Computed values

1. cubic MgLa3Ru intermetallic in No. 221, +0.5% biaxial strain parallel to (001): hybrid DFT (HSE06) calculated band gap Eg 0.00 eV
2. monoclinic C8H18N4O6 in No. 14, at 2 gigapascals: N12 (remark: doubtful: the result may have an error that comes from the set-up or the analysis) average electron effective mass 6.55 m_0
3. IrAl5 in P4/mmm: PET-OMat-S (machine-learned potential) B0 97 GPa
4. stannite Cu2ZnGeS4 in I-42m, +2% uniaxial strain along [001]: hybrid DFT (HSE06) ⟨ε⊥⟩ -0.948 %
5. NaAgI6 in P-1: DFT (PBEsol) lowest zone-center optical phonon frequency (negative if imaginary) 13.16 cm^-1
6. trigonal Re2S4Te2W in No. 156: PET-OMat-S (machine-learned potential) (remark: doubtful: it includes the strain energy of another functional's geometry) formation energy -0.16 eV atom⁻¹
7. SrMgLiSi2 in P42/mmc: PET-OMat-S (machine-learned potential) volume per atom 21.7 Å^3/atom
8. cubic Ca2MgO6S in No. 225: SevenNet-0 (machine-learned potential) B0 160 GPa
9. orthorhombic Mn4PtPdNi2 intermetallic in No. 65, at 10 gigapascals: PBEsol+DMFT max. long-lived d moment (PM state) 2.863 μ_B, largest unscreened (instantaneous) d-shell local moment 3.212 μ_B
10. CuIn2PtO6 in R3: MACE-MPA-0 (machine-learned potential) C44 31.59 GPa, Poisson's ratio from the Hill-averaged bulk and shear moduli 0.384, longitudinal wave speed cL in a polycrystal 4.914 km/s, transverse elastic wave velocity in the polycrystal 2.133 km/s, Debye characteristic temperature from elastic data 313.1 K
11. Pt2FePd in Imm2: EAM (force field) volume per atom 13.7 Å^3/atom
12. triclinic Ge3Se12Sn2Ti in No. 1: DFT (r2SCAN) volume per atom 29.5 Å^3/atom
13. cubic V7Rh intermetallic in No. 229: DFT (r2SCAN) N(E) within ~0.2 eV of EF 1.204 states/eV per atom, shear modulus (VRH average) 26.87 GPa, Hill-averaged Young's modulus 77.36 GPa, C11 325.7 GPa, C12 156.1 GPa, C44 9.20 GPa
14. CsPbBr3 in P4/mbm: DFT (PBEsol) strong-absorption onset (α = 10 μm⁻¹) 2.748 eV, power reflection coefficient at 589 nm 19.55 %, index of refraction at 589 nm 2.578, k at 589 nm 0.130, index of refraction at 193 nm 1.791, k at 193 nm 0.725
15. trigonal Al2B5N8Y in No. 156: r2SCAN+D3(BJ) calculated band gap Eg 0.00 eV
16. tetragonal hafnium tantalum germanide (HfTa2Ge2) in No. 127, +1% [110] uniaxial strain: PET-OMat-S (machine-learned potential) energy relative to the unstrained structure 1.105 meV/atom, uniaxial stress (+ tensile, − compressive) 2.085 GPa
17. monoclinic C2H6O6 in No. 14, at 1.5 gigapascals: DFT (LDA) average electron effective mass 3.79 m_0
18. Cd4Hg4Se7Te in Pmm2: Stillinger-Weber (force field) lowest zone-center optical phonon frequency (negative if imaginary) 44.42 cm^-1
19. rhombohedral AgAsI6Li2 in No. 148: DFT (PBEsol) harmonic mean of the directional hole effective masses 0.508 m_0, shear modulus (VRH average) 10.56 GPa, Hill-averaged Young's modulus 27.28 GPa, C11 38.63 GPa, C12 13.77 GPa
20. TaMoReSe6 in Cm, +1.5% shear strain between [001] and [010]: r2SCAN+D3(BJ) calculated band gap Eg 0.61 eV
21. monoclinic indium aluminum phosphide (In2AlP3) in No. 12, +1.5% biaxial strain parallel to (001): DFT (r2SCAN) maximum distance from P to its first-shell neighbors 2.811 Å, strain component in the direction normal to (001) -1.687 %
22. CoNiZrSi2 in F222, on the lattice of CoPdZrSi2: r2SCAN+rVV10 magnetic moment per atom 0.26 μB per atom
23. kotulskite (PdTe) in No. 194, +0.75% shear, axes [1-100] and [0001]: DFT (PBEsol) (remark: without LO-TO splitting) top zone-centre optical mode 185 cm^-1
24. monoclinic rubidium indium arsenide (RbInAs) in No. 12: DFT (PBEsol) average electron effective mass 0.18 m_0
25. β-tin Si in No. 141: PBEsol+D3 N(E) within ~0.4 eV of EF 0.353 states/eV per atom, structural energy difference relative to the P6/mmm form -2.45 meV/atom
26. orthorhombic Hg2SSe2TeZn2 in No. 38: DFT (r2SCAN) strong-absorption onset (α = 10 μm⁻¹) 2.060 eV, power reflection coefficient at 589 nm 29.90 %, index of refraction at 589 nm 3.324, k at 589 nm 0.520, index of refraction at 193 nm 1.990, k at 193 nm 1.749
27. VSnPtSe6 in Cm, spins ferromagnetic: rVV10 formation energy -0.39 eV atom⁻¹
28. monoclinic Cl4Hf2STe3 in No. 8: rev-vdW-DF2 formation energy -1.28 eV atom⁻¹
29. rhombohedral PdAg2Sn4 intermetallic in No. 166: DFT (r2SCAN) formation energy -0.06 eV atom⁻¹
30. tetragonal cesium lanthanum titanium oxide (CsLaTi2O6) in No. 123: SevenNet-0 (machine-learned potential) (remark: without LO-TO splitting) top zone-centre optical mode 669 cm^-1
31. rhombohedral hafnium tin nitride (HfSn5N8) in No. 166: PET-OMat-S (machine-learned potential) B0 161 GPa
32. SnCl2F in I4/mmm: GLLB-SC (remark: doubtful) harmonic mean of the directional hole effective masses 0.579 m_0